Simulation summary

DFT-HSE06 predicts that CoZnZr (space group Cmcm) (-1.6% uniaxial strain along [001]) has an atomic volume of 15.1 Å3/atom.
MS1 predicts that As12Mg4P6S (space group I-43m) has an atomic volume of 26.1 Å3/atom.
rVV10 gives AgAuBaMg2 (space group Fmm2) an atomic volume of 26.4 Å3/atom.
DFT-PBEsol gives Al2FeIr2PdTi2 (space group P-4m2) (-1% biaxial strain in the (001) plane) an atomic volume of 13.7 Å3/atom.